DFT results

[r²SCAN] scheelite-type ZrGeO₄, point defect Ni_{Ge}, 1-in-4 replacement: substitutional energy = 4.81 eV
[PBEsol+D3(BJ)] ordered CdS₀.₇₅Te₀.₂₅ in #6, point defect In_{Cd} (site 2 of 4), 1-in-16 replacement (remark: doubtful: it includes the strain energy of another functional's geometry): substitutional energy = 0.78 eV
[HSE] ilmenite SnCdO₃ in #148, point defect P_{Cd}, 1-in-8 replacement (remark: doubtful: it includes the strain energy of another functional's geometry): substitutional energy = 1.85 eV
[MACE-MPA-0 (machine-learned potential)] ordered In₀.₁₂₅Ga₀.₈₇₅N in #6, point defect O_{N} (site 7 of 8), 1-in-16 replacement: substitutional energy = -1.87 eV